DFT results

crystal & case & method & remark & binding-energy shift of the Si 2p photoemission peak from its position in the defect-free material [eV] \\
\hline
c-Si & ($\mathrm{Sb_{Si}}$ + $\mathrm{Al_{Si}}$) complex, charge 0, atom: Si with 3 Si at 2.34 Å and 1 Al at 2.40 Å, 2.4 Å from the defect & HSE06 ΔSCF on r2SCAN geometries & such values missed their lab check; one k-point can split like atoms by about 0.3 eV; the frozen core may make Si's shifts 10 to 20% too large & -0.55 \\